crystal; case; method; result
an isolated pair of neutral Cl and Zn atoms; lowest electronic state found; scalar-relativistic r²SCAN; "energy gap between the two lowest electronic configurations found at 0.25 Å 0.88 eV; energy gap between the two lowest electronic configurations found at 0.3 Å 0.94 eV; energy gap between the two lowest electronic configurations found at 0.35 Å 0.38 eV; energy gap between the two lowest electronic configurations found at 0.4 Å 0.73 eV; energy gap between the two lowest electronic configurations found at 0.45 Å 0.35 eV; energy gap between the two lowest electronic configurations found at 0.6 Å 0.30 eV"
an isolated pair of neutral Ne and Ba atoms; lowest electronic state found; scalar-relativistic r²SCAN; "energy gap between the two lowest electronic configurations found at 1.6 Å 0.63 eV; energy gap between the two lowest electronic configurations found at 1.8 Å 0.61 eV; energy gap between the two lowest electronic configurations found at 2 Å 0.55 eV; energy gap between the two lowest electronic configurations found at 2.2 Å 0.51 eV; energy gap between the two lowest electronic configurations found at 2.4 Å 0.47 eV; energy gap between the two lowest electronic configurations found at 2.6 Å 0.46 eV"